First-principles data

solid Ru(C5F5)(C5H5) (C5F5 has SMILES Fc1c(F)c(F)[c-](F)c1F) (molecular crystal, space group P21/m, Z = 2 in the primitive cell, hypothetical structure based on the Fe analogue) was studied in PBE0-D4//rev-vdW-DF2 (remark: the same calculation in rev-vdW-DF2 missed its lab check on differences between like compounds; melting and decomposition are ignored; this method overstates metal-organics' vapor pressures, on average over tenfold), where its log10 of the vapor pressure in Pa (0 °C) equals 2.0, its log10 of the vapor pressure in Pa (25 °C) equals 3.1, its log10 of the vapor pressure in Pa (50 °C) equals 4.0, its log10 of the vapor pressure in Pa (100 °C) equals 5.4 and its sublimation temperature at a vapor pressure of 1 Torr equals 276 K.

solid Sc(acac)3 (molecular crystal, space group Pbca, 8 formula units per primitive cell, hypothetical packing copied from the V analogue) was studied in PBE0-D4//rev-vdW-DF2 (remark: the same calculation in rev-vdW-DF2 missed its lab check on differences between like compounds; melting and decomposition are ignored; this method overstates metal-organics' vapor pressures, on average over tenfold; a very soft mode may overstate the entropy and pressure), where its log10 of the vapor pressure in Pa (25 °C) equals -1.8, its log10 of the vapor pressure in Pa (75 °C) equals 1.4, its log10 of the vapor pressure in Pa (125 °C) equals 3.7, its log10 of the vapor pressure in Pa (175 °C) equals 5.5 and its sublimation temperature at a vapor pressure of 1 Torr equals 363 K.

Within rev-vdW-DF2, solid Cd2(S2CNEt2)4 (molecular crystal, space group P21/c, 2 formula units per primitive cell) (remark: this method missed its lab check on differences between like compounds; melting and decomposition are ignored; this method overstates metal-organics' vapor pressures, on average over tenfold; this functional's sublimation energies depend on the pseudopotentials) is found to have a log10 of the vapor pressure in Pa (25 °C) of -10.5, a log10 of the vapor pressure in Pa (200 °C) of 0.2, a log10 of the vapor pressure in Pa (250 °C) of 1.9, a log10 of the vapor pressure in Pa (300 °C) of 3.3 and a sublimation temperature at a vapor pressure of 1 Torr of 532 K.

Within PBE0-D4//rev-vdW-DF2, solid Zn(C8H14NO2)2 (C8H14NO2 has SMILES CCCN=C(C)C=C([O-])OC) (molecular crystal, space group P-1, Z = 2 in the primitive cell) (remark: the same calculation in rev-vdW-DF2 missed its lab check on differences between like compounds; melting and decomposition are ignored; this method overstates metal-organics' vapor pressures, on average over tenfold) is found to have a log10 of the vapor pressure in Pa (25 °C) of -2.0, a log10 of the vapor pressure in Pa (125 °C) of 3.3, a log10 of the vapor pressure in Pa (175 °C) of 5.1, a log10 of the vapor pressure in Pa (225 °C) of 6.5 and a sublimation temperature at a vapor pressure of 1 Torr of 370 K.

Within r2SCAN+rVV10//rev-vdW-DF2, solid In(iPr-amd)2Cl (molecular crystal, space group C2/c, Z = 2 in the primitive cell) (remark: the same calculation in rev-vdW-DF2 missed its lab check on differences between like compounds; melting and decomposition are ignored) is found to have a log10 of the vapor pressure in Pa (25 °C) of -6.7, a log10 of the vapor pressure in Pa (125 °C) of -0.3, a log10 of the vapor pressure in Pa (175 °C) of 1.8, a log10 of the vapor pressure in Pa (225 °C) of 3.5 and a sublimation temperature at a vapor pressure of 1 Torr of 457 K.

solid Al(iPr-guan)3 (molecular crystal, space group P-1, 2 formula units per primitive cell, hypothetical packing copied from the In analogue) was studied in r2SCAN+rVV10//rev-vdW-DF2 (remark: the same calculation in rev-vdW-DF2 missed its lab check on differences between like compounds; melting and decomposition are ignored), where its log10 of the vapor pressure in Pa (25 °C) equals -9.7, its log10 of the vapor pressure in Pa (200 °C) equals 0.2, its log10 of the vapor pressure in Pa (250 °C) equals 1.8, its log10 of the vapor pressure in Pa (300 °C) equals 3.1 and its sublimation temperature at a vapor pressure of 1 Torr equals 535 K.

solid C4H9F3Si (SMILES C[Si](C)(C)C(F)(F)F) (molecular crystal, space group P21/m, Z = 2 in the primitive cell) was studied in r2SCAN+rVV10//rev-vdW-DF2 (remark: the same calculation in rev-vdW-DF2 missed its lab check on differences between like compounds; melting and decomposition are ignored), where its log10 of the vapor pressure in Pa (-100 °C) equals -2.2, its log10 of the vapor pressure in Pa (-50 °C) equals 1.5, its log10 of the vapor pressure in Pa (0 °C) equals 3.8, its log10 of the vapor pressure in Pa (25 °C) equals 4.6 and its sublimation temperature at a vapor pressure of 1 Torr equals 235 K.

Within rev-vdW-DF2, solid Zn2(C6H12NS2)4 (C6H12NS2 has SMILES CCN(C(=S)[S-])C(C)C) (molecular crystal, space group P21/c, 2 formula units per primitive cell) (remark: this method missed its lab check on differences between like compounds; melting and decomposition are ignored; this method overstates metal-organics' vapor pressures, on average over tenfold; this functional's sublimation energies depend on the pseudopotentials) is found to have a log10 of the vapor pressure in Pa (25 °C) of -9.5, a log10 of the vapor pressure in Pa (175 °C) of -0.1, a log10 of the vapor pressure in Pa (225 °C) of 1.8, a log10 of the vapor pressure in Pa (275 °C) of 3.3 and a sublimation temperature at a vapor pressure of 1 Torr of 509 K.

Within r2SCAN+rVV10//rev-vdW-DF2, solid C3H6F5NOSi (SMILES C[N+]1(C)O[Si-]1(F)(F)C(F)(F)F) (crystal of discrete molecules packed in Pnma, primitive cell of 4 f.u.) (remark: the same calculation in rev-vdW-DF2 missed its lab check on differences between like compounds; melting and decomposition are ignored; the molecule's bonding changes as it leaves the crystal) is found to have a log10 of the vapor pressure in Pa (-50 °C) of -3.0, a log10 of the vapor pressure in Pa (0 °C) of 0.3, a log10 of the vapor pressure in Pa (25 °C) of 1.5, a log10 of the vapor pressure in Pa (50 °C) of 2.5 and a sublimation temperature at a vapor pressure of 1 Torr of 314 K.

Within rev-vdW-DF2, solid Al2(C2H6NO)2(Et)4 (C2H6NO has SMILES NCC[O-]) (molecular crystal, space group P21/c, Z = 2 in the primitive cell) (remark: this method missed its lab check on differences between like compounds; melting and decomposition are ignored; this method overstates metal-organics' vapor pressures, on average over tenfold; this functional's sublimation energies depend on the pseudopotentials) is found to have a log10 of the vapor pressure in Pa (25 °C) of -7.3, a log10 of the vapor pressure in Pa (150 °C) of 0.3, a log10 of the vapor pressure in Pa (200 °C) of 2.2, a log10 of the vapor pressure in Pa (250 °C) of 3.8 and a sublimation temperature at a vapor pressure of 1 Torr of 470 K.

solid Ru(C5H3BrI)(C5H5) (C5H3BrI has SMILES Brc1c[cH-]cc1I) (molecular crystal, space group P212121, 4 formula units per primitive cell, hypothetical packing copied from the Fe analogue) was studied in r2SCAN-D4//rev-vdW-DF2 (remark: the same calculation in rev-vdW-DF2 missed its lab check on differences between like compounds; melting and decomposition are ignored; this method overstates metal-organics' vapor pressures, on average over tenfold), where its log10 of the vapor pressure in Pa (25 °C) equals 1.0, its log10 of the vapor pressure in Pa (50 °C) equals 2.2, its log10 of the vapor pressure in Pa (100 °C) equals 4.0, its log10 of the vapor pressure in Pa (150 °C) equals 5.4 and its sublimation temperature at a vapor pressure of 1 Torr equals 322 K.

solid B3N3H12 (SMILES [BH2-]1[NH2+][BH2-][NH2+][BH2-][NH2+]1) (molecular crystal, space group Pbcm, 4 formula units per primitive cell) was studied in rev-vdW-DF2 (remark: this method missed its lab check on differences between like compounds; melting and decomposition are ignored; this functional's sublimation energies depend on the pseudopotentials), where its log10 of the vapor pressure in Pa (25 °C) equals -6.0, its log10 of the vapor pressure in Pa (175 °C) equals 0.9, its log10 of the vapor pressure in Pa (225 °C) equals 2.3, its log10 of the vapor pressure in Pa (275 °C) equals 3.4 and its sublimation temperature at a vapor pressure of 1 Torr equals 491 K.